Simulation summary

sinoite (N2OSi2), Al(Si)–F(O) pair, charge 0, C1 symmetry by r2SCAN meta-GGA => mean distance from Al to 3 N neighbours (for the defect's Al) 1.792 Å, bond length F-Si (at the defect) 1.700 Å, net spin moment 0 μB